Computed values

r2SCAN+rVV10 run on Y3CoTe [P21/m] finished: net moment = 0.0 μB/atom
r2SCAN run on Ba6Ag5 [Immm] finished: wavelength (dip in reflectance) = 610 nm, reflectance (dip in reflectance) = 19 %
r2SCAN run on Ba2SrNbO6 [C2/m, no. 12] finished: site moments (Nb) = -0.03 μB
r2SCAN run on BaPtAg2 [R3m] finished: absorption of a small sphere in water (400 to 700 nm) = 21 μm²/μm³, absorption of a small sphere in water (700 to 1350 nm) = 8.0 μm²/μm³